Simulation summary

r2SCAN+rVV10 run on hydroxylated hexagonal La2O3(0001), with 10.0 OH per nm², full inhibitor layer of aniline (bound by aniline + OH* → C6H6N* + H2O), 1.20 nm² cell, 3.3 molecules per nm² (remark: sensitive to the site; the full layer is unfavourable at 200 °C and 100 Pa; the slab has a lower form) finished: mean length of the N-La bonds to the surface = 2.72 Å, mean length of the C-La bonds to the surface = 3.10 Å, mean Bader charge of a molecule's largest adsorbed fragment = -0.74 e, change in the cell's dipole moment from the uninhibited surface (positive if its positive end points outward) = -0.92 e Å